Simulation summary

Crystal	Space group	Method	Result
NaCuF2	No. 123	SevenNet-l3i5 (machine-learned potential)	minimum optical phonon frequency ω_min at the Γ point (imaginary modes negative) 93.45 cm-1
SmGd	P63/mmc	LDA	computed band gap Eg 0.00 eV